Computed values

NaTlO2 (space group R-3m) by r²SCAN -> volume 13.4 Å³/atom
Sc6MgIr5 (space group Immm) by r²SCAN -> volume 17.1 Å³/atom